Calculated properties

1. alpha-aluminum oxide, complex formed by Ca on the Al site and an O vacancy defect, charge 0, spin 1/2, about C1 symmetry, nucleus: Al with 5 O at 1.83 to 1.96 Å, with the most spin: r2SCAN on HSE06 geometries (remark: the sign means little, as η is near 1) ²⁷Al nuclear quadrupole coupling constant (NQCC) 2.48 MHz
2. aluminum nitride, complex formed by Ga on the Al site and Li on the Al site, charge 0, spin 1, about Cs symmetry, nucleus: Al with 4 N at 1.87 to 1.91 Å, 4.62 Å from the atom with the most spin, mean of 2 alike: PBEsol on HSE06 geometries ²⁷Al nuclear quadrupole coupling constant (NQCC) 4.82 MHz, Voronoi spin population of the atom 0.000 electrons